Computed values

[HSE06] Ruddlesden-Popper SrSm2Al2O7 (remark: doubtful: the run may have ended in a false, metastable or unconverged electronic or spin state): calculated largest gap near E_F = 1.699 eV, calculated energy gap between occupied and unoccupied states = 0.000 eV
[HSE06] CsRbTl2I4 (space group P2/m), neutral Cs-on-Rb antisite, 32-atom cell: calculated largest gap near E_F = 3.766 eV, calculated energy gap between occupied and unoccupied states = 3.766 eV